Computed values

vacuum-separated HfO2 (101) slab containing 5 cation planes and constructed from the tetragonal structure (space group P42/nmc), planes indexed using lattice constants 3.6, 3.6, 5.2 Å, surface oxygen replaced by NH, 4 on each face of the 45 Å² cell; LDA on r2SCAN+rVV10 geometries (remark: not checked against measurements); energy of the crystal that it was cut from relative to the bulk monoclinic (P21/c) phase 114.6 meV per cation
vacuum-separated Hf0.5Zr0.5O2 (112) slab containing 8 cation planes and constructed from the tetragonal structure (space group P42/nmc), indices based on a 3.6 × 3.6 × 5.2 Å unit cell, layered Hf/Zr ordering, 1 adsorbed HF per face, 37 Å² surface cell; PBEsol on r2SCAN+rVV10 geometries (remark: not checked against measurements); energy of the crystal that it was cut from relative to the bulk monoclinic (P21/c) phase 106.6 meV per cation
polar o-phase (Pca21) ZrO2 (101) film with 8 layers of metal ions and vacuum on both sides, polar axis c, with 1 × (O²⁻ added on the positive face and O²⁻ taken off on the negative face) per 37 Å² cell; r2SCAN+rVV10 (remark: not checked against measurements); energy of the crystal that it was cut from relative to the bulk monoclinic (P21/c) phase 34.8 meV per cation; vacuum level at the polarization's positive face minus that at its negative face 1.21 eV; change in ionisation energy from the bare film (from the bulk band edge, mean of both faces) -0.64 eV